Computed values

Task: estimate the LDA (VWN) result for the (11-20) surface of TlIn in R-3m (5.2 Å film).
Answer: density of states within about 0.2 eV of the Fermi energy 0.605 states/eV per atom